Computed values

[RPBE] O diffusion along the coincidence interface of Cu(111) with N-terminated wurtzite AlN(000-1), surface cell ratio 13:9, misorientation 13.9°, ε1 = -2.2% and ε2 = -2.2% in AlN (remark: the same calculation in r2SCAN missed its lab check; an idealized interface; some host atoms leave their sites in the lowest form; the cell's two interfaces act on each other across the thin layer): total activation energy for diffusion along [-101] = 0.44 eV, total activation energy for diffusion along [1-21] = 0.44 eV, change in diffusion activation energy from bulk to boundary (direction of lowest activation energy) = -0.02 eV, effective boundary activation energy with segregation, Q_gb + E_seg, minus the bulk activation energy (lowest-Q direction) = -0.98 eV
[ωB97X-D3(BJ)] gaseous Te(NEt2)(OH)⁻, doublet, anion of: (diethylamido)(hydroxo)tellurium: zero-point vibrational energy = 4.079 eV
[HSE06 on r²SCAN geometries] amorphous In-Ga-Zn oxide (In:Ga:Zn = 4:1:1), O atom (bonded to 2 In and 1 Ga; 2.74 Å from the defect) at an O vacancy holding one H (charge -1; as H on metal; the missing O was bonded to 2 In, 1 Ga and 1 Zn; nearest metals Zn at 2.0 Å, In at 2.2 Å, In at 2.3 Å, Ga at 2.5 Å and Ga at 3.3 Å) (remark: such values missed their lab check; a learned potential made the glass; it may ionize in a larger cell; metals trap two of the electrons, and in HSE06 such forms are almost never as stable as charge +1): C_Q(¹⁷O) = 5.03 MHz
[HISS] SiO2 on Si0.5Ge0.5(001) strained to Si, Si dangling bond (backed by two Si and one Ge, a model of the Pb1 centre) near the interface, 1.0 Å into the Si0.5Ge0.5 from interface 1, total charge 0, reaction: Si• + HCl → Si-Cl + H (remark: one path at one site in one model; a route with other bond changes is lower; not checked against measurements): E_a (forward) = 1.74 eV, reverse activation energy = 0.50 eV
[HSE06-D3(BJ)//r²SCAN+rVV10] Cl/Si(100)-(2×1) with Cl-Si-Si-Cl dimers, etch step Cl(g) → Cl (on the site's own Si and its neighbour Si), with the surface's Si-Si (the named bond) parted (the first reaction of Cl• near the Si-Si dimer bond of (*Si)2(*SiCl)SiCl; doped with As; As in place of a subsurface Si, two bonds from the site), in-plane cell area of 1.18 nm² (remark: for very heavy doping, and the dopant's effect is uncertain by about 0.1 eV; its k-points omit Γ, so the gap may be too wide): calculated thin-slab band gap including surface states with the products adsorbed = 1.83 eV
[r²SCAN] Ti segregated at the Σ9 (114)[1-10] symmetric tilt grain boundary in fcc Ir, segregation site: most open Ir, boundary area per solute atom = 1.25 nm² (remark: this method missed its lab check): E_seg vs. substitutional solute in bulk Ir (E_seg < 0: segregation favored) = -0.41 eV
[r²SCAN+rVV10] Cl substituting for Si at the coincidence interface of B20 CoSi(001) with two sheets of graphene, one solute atom in 0.77 nm², cells matched 4:15 at the surfaces, in-plane twist 15°, graphene strains 0.8% and -3% (remark: not checked against measurements; an idealized interface, with no sites tried inside the graphene; r2SCAN probably overstates its magnetism; may not be fully relaxed; the host has moments that may be an artifact; the interface was relaxed in a higher electronic state; the solute relaxes over 1 Å off that site): min E_seg vs. substitutional solute in bulk CoSi (E_seg < 0: segregation favored) = -4.46 eV
[HSE06-D3(BJ)//r²SCAN+rVV10] La2O3 (0001) (hexagonal, hydroxylated, 10.0 OH/nm²), reaction OH* + HCOOH → O2CH* + H2O (surface group's replacement), surface supercell of 1.20 nm² (remark: not checked against measurements; no saddle was found; the product isn't quite the equation's): overall activation energy, largest rise from any state to a later one, with desorption included = 0.40 eV
[HSE06 on r²SCAN geometries] amorphous Ga-Zn oxide (Ga:Zn = 1:5), Zn atom (bonded to 4 O; 3.31 Å from the defect) at an O vacancy (charge +2; the missing O was bonded to 1 Ga and 2 Zn; nearest metals Zn at 2.2 Å, Zn at 2.3 Å, Ga at 2.7 Å, Ga at 3.1 Å and Zn at 3.3 Å) (remark: such values missed their lab check; a learned potential made the glass; includes a lasting rearrangement of the glass): C_Q(⁶⁷Zn) = 47.5 MHz
[r²SCAN] α-Al2O3, F_O-C_O, q = -3 (remark: leaves out electrons in basins with no nucleus): Bader charge of one Al atom 2.8 Å from the defect center = 2.45 e, Bader charge of one O atom 2.8 Å from the defect center = -1.64 e, Bader charge of one O atom 3.0 Å from the defect center = -1.66 e, Bader charge of one Al atom 3.1 Å from the defect center = 2.46 e, Bader charge of one O atom 3.4 Å from the defect center = -1.67 e, Bader charge of one O atom 3.5 Å from the defect center = -1.65 e
[r²SCAN] cubic Ru (Fm-3m), fully relaxed (110)[1-10] shear deformation (remark: not checked against measurements; in r2SCAN an instability sets in before the peak): γ_eng at τ_peak = 26.4 %
[r²SCAN on r²SCAN+rVV10 geometries] amorphous GeO2, reaction Ge-O + HBr → Ge-Br + H-O of one molecule with one Ge-O bond, at one 1.74 Å bond picked for a low product, with the attacked Ge bonded to 4 O, and the leaving O to 2 Ge at an angle of 136° to the bond (remark: not checked against measurements; a learned potential made the glass): encounter complex energy relative to the infinitely separated molecule and glass = -0.17 eV
[harmonic transition-state theory on rev-vdW-DF2] the reaction NiCp(NO)* → Ni(Cp)* + NO* on Si-terminated NiSi2(111) precovered with 15.6 Ni per nm², 1.15 nm² cell (remark: this method missed its lab check on clean surfaces' barriers; may be too fast, as any rise to the separated fragments isn't counted): lg(k_fwd/s⁻¹) at 200 °C = 2.3, lg(k_fwd/s⁻¹) at 300 °C = 4.1, lg(k_fwd/s⁻¹) at 400 °C = 5.4, common logarithm of the reaction probability per molecule striking the surface from the gas at 300 °C = 0.0
[optB88-vdW//rev-vdW-DF2] the reaction Hf(NH3)Cl3* → Hf(NH3)Cl2* + Cl* on Hf/N-terminated HfN(100) (remark: the same calculation in rev-vdW-DF2 missed its lab check): E_TS − E_IS, with the adsorbed reactant as initial state = 0.37 eV
[rev-vdW-DF2] α-cristobalite SiO2(101) with 4.9 single silanols per nm², band of the Si-O stretch of O bonded to Si and Zr (mixed with the Zr-O stretch of O bonded to Si and Zr; one mode per cell) at the reacting site after the step Zr-O-H* + HfCl4 → Zr-O-HfCl3* + HCl (earlier: ZrCl4 binds at O-H and loses Cl as HCl, then H2O replaces the grafted group's Cl with OH, releasing HCl (three times)), 1.6 nm² cell (remark: the product may have lower forms): mean bond length ⟨r⟩ of the stretching bonds = 1.632 angstrom
[r²SCAN] InP (F-43m), interstitial Be at the P core of the 30° Shockley partial, Burgers vector 1/6⟨112⟩, line along ⟨110⟩, glide plane (111), core structure: glide set, with its core atoms paired along the line, one defect per 16.7 Å of line (remark: this method missed its lab check in Si): binding energy to the dislocation (positive = attractive) for a mid-gap Fermi level, charge state 0 at the core and +2 in the bulk = 1.72 eV
[rev-vdW-DF2] reaction Sc(Me-amd)3* → Sc(Me-amd)2* + Me-amd* on Al/Sc-terminated Al3Sc(111) precovered with 10.3 Sc per nm², 2.03 nm² cell, Me-amd: N,N'-dimethylacetamidinate (remark: this method missed its lab check on clean surfaces' barriers; the surface itself rearranges; the program warned about an electronic state): E_TS − E_IS, with the adsorbed reactant as initial state = 0.24 eV, energy of the activated complex relative to the reactant in the gas phase = -6.82 eV, transition-state energy relative to that on the clean surface, both referenced to the gas phase = -4.38 eV
[TASK] As-for-Si substitution at a Si dangling bond with three N back-bonds near the interface of Si3N4 on polar GaN surfaces, Si3N4/GaN interface #2 (N-polar, (000-1)), 5.1 Å on the amorphous Si3N4 side (remark: one site in one model; shallow levels aren't counted): equilibrium trap charge state with the Fermi level at E_v of GaN = 0.00 e, stable charge q at the GaN conduction-band edge Fermi level position = -2 e
[HSE] β-Ga2O3, Au_Ga defect, charge +1, spin 1/2, on the Ga site with 6 O at a mean 2.00 Å, about C1 symmetry, nucleus: O with 3 Ga at 1.92 to 2.15 Å and 1 Au at 2.03 Å, 2.03 Å from the atom with the most spin: integrated p spin density inside the atomic PAW sphere = 0.025 electrons
[PBEsol on HSE06 geometries] β-Si3N4 (P63/m), P on Si's site next to Ti on Si's site, charge 0, spin 1/2, about C1 symmetry, nucleus: Si with 4 N at 1.67 to 1.74 Å, 2.98 Å from the atom with the most spin: integrated spin magnetization in the atom's Voronoi volume = 0.007 electrons
[GGA-PBEsol] Sr,Nb co-doped antipolar orthorhombic Pbca HfO2 with 3.12% Sr and 6.25% Nb on the cation sites, zero pressure, one Hf29Nb2SrO64 SQS (remark: not checked against measurements): pseudocubic short-axis length = 4.999 angstrom, intermediate axis length of the pseudocubic unit cell = 5.057 angstrom, maximum pseudocubic lattice parameter = 5.225 angstrom
[HSE] hafnium zirconium oxide HfZrO4 (Pc), Y_Zr-C_O, polar orthorhombic phase, Hf and Zr in alternate (001) planes, charge 0, spin 1/2, on the O site with 2 Hf and 1 Zr at a mean 2.11 Å, about C1 symmetry, nucleus: C with 1 O at 1.42 Å, 2 Hf at 2.17 to 2.21 Å, 1 Y at 2.52 Å and 1 Zr at 2.73 Å, part of the defect and with the most spin (remark: this charge is never the stable one): isotropic ¹³C hyperfine coupling constant = 45.4 MHz, dipolar part of the ¹³C hyperfine interaction, (A∥ − A_iso)/2 = 59.8 MHz, integrated spin magnetization in the atom's Voronoi volume = 0.642 electrons, s-projected spin magnetization within the atom's PAW sphere = 0.017 electrons, integrated p spin density inside the atomic PAW sphere = 0.318 electrons
[r²SCAN] ferroelectric orthorhombic HfO2, Ti_Hf-Sr_Hf, lowest-energy configuration for each charge state (remark: the pair may not be bound; not checked against measurements): (3-/4-) defect level above the top of the valence band = 4.83 eV, pressure coefficient of the (-3/-4) charge transition level with respect to the valence band edge = 27 meV/GPa, pressure coefficient of E_C − ε(-3/-4) = -16 meV/GPa
[r²SCAN+rVV10] TiN/Al0.67Sc0.33N/TiN stack in short circuit ((0001)-oriented wurtzite film, Ti-terminated (111) electrodes), 8 cation planes thick, ordered alloy with zigzag chains of the rarer cation, rock-salt TiN strained to fit the film, single domain, with In in place of all the outermost cations at its top interface, polarized toward the top interface, planes counted from the interface that the polarization points away from (remark: not checked against measurements; the electrode is strained by up to 5.6%; an interface reacted): cation ⟨q_Bader⟩ in cation layer 1 = 2.14 e, cation ⟨q_Bader⟩ in cation layer 2 = 2.23 e, cation ⟨q_Bader⟩ in cation layer 3 = 2.23 e, cation ⟨q_Bader⟩ in cation layer 4 = 2.23 e, cation ⟨q_Bader⟩ in cation layer 5 = 2.22 e, cation ⟨q_Bader⟩ in cation layer 6 = 2.23 e